DFT results

Formula, System, Functional, Remark, Stable charge state at the a-HfO2 VBM [e], q at EF = E_CBM of amorphous HfO2 [e]
hydrogen interstitial near the heterointerface of an amorphous HfO2 film on amorphous Al2O3, "site in a-HfO2 at 2.7 Å from interface no. 1, bound to 1 O in the +1 state and to 2 Hf in the -1 state", DFT-r2SCAN, one site in one model; shallow levels aren't counted; includes a wider rearrangement of the stack; its depth differs with its charge, 1, -1
hydrogen interstitial near the heterointerface of an amorphous HfO2 film on amorphous SiO2, "site in a-HfO2 at 0.8 Å from interface no. 1, bound to 1 O in the +1 state and to 2 Hf in the -1 state", DFT-r2SCAN, one site in one model; shallow levels aren't counted, 1, -1